* fluorinated α-Al2O3(0001), with 5.1 terminal F and 5.1 bridging F per nm², etch step *AlF2 + HF(g) → *AlF2-F + H (on 1 O) (HF splitting its H-F bond), simulation box with 1.37 nm² in-plane area: r2SCAN+rVV10 Al-F distance at the transition state (a bond that the reaction forms) 2.04 Å, F-H distance at the transition state (a bond that the reaction breaks) 0.95 Å, lower bound on the transition state's imaginary frequency 280 cm-1
* Al(111) with 0.9×10¹⁴ F/cm² on its terrace, etch step *AlF + *F → AlF2(g) (the Al is an adatom, and takes F from the terrace), periodic surface cell, 1.10 nm² in area: r2SCAN+rVV10 (remark: the saddle may be that of another motion) Al-F distance at the transition state (a bond that the reaction forms) 3.60 Å, Al-F distance at the transition state (a bond that the reaction breaks, shorter of two) 1.69 Å, Al-F distance at the transition state (a bond that the reaction breaks, longer of two) 3.50 Å, lower bound on the transition state's imaginary frequency 30 cm-1
* (0001)-oriented AlN whose top aluminum layer is 75% NH2-capped and 25% NH3-capped, etch step *Al + *NH2 + HF(g) → *Al-F + NH3(g) (HF turning NH2 into NH3), simulation box with 1.00 nm² in-plane area: r2SCAN+rVV10 (remark: the polar slab has an unscreened field; the saddle covers only a later part of the step) Al-F distance at the transition state (a bond that the reaction forms) 2.76 Å, N-H distance at the transition state (a bond that the reaction forms) 1.02 Å, F-H distance at the transition state (a bond that the reaction breaks) 1.59 Å, N-Al distance at the transition state (a bond that the reaction breaks) 1.93 Å, lower bound on the transition state's imaginary frequency 209 cm-1